Simulation summary

gaseous GeMe3(OtBu), name: (tert-butoxy)trimethylgermane by binary-encounter-Bethe (BEB) theory on Hartree-Fock orbitals with an ωB97M-V threshold (remark: not checked against measurements) → total electron ionization (EI) cross-section maximum 23.8 Å², electron ionization (EI) cross-section peak energy 76 eV